DFT results

r²SCAN predicts that an In atom (bonded to 5 O; to 4 O without the defect; 3.14 Å from the defect) at interstitial H (charge -1; as a hydroxyl; nearest metals In at 2.5 Å, Ga at 2.5 Å, Ga at 2.6 Å, Zn at 2.6 Å and In at 3.1 Å) in a-InGaZnO₄ at a low density of 5.53 g/cm³ (remark: such values missed their lab check, which had only other elements; a learned potential made the glass; metals trap two of the electrons, and in HSE06 such forms are almost never as stable as charge +1; includes a lasting rearrangement of the glass) has a C_Q(¹¹⁵In) of -188 MHz and an asymmetry parameter η of the electric field gradient tensor of 0.71.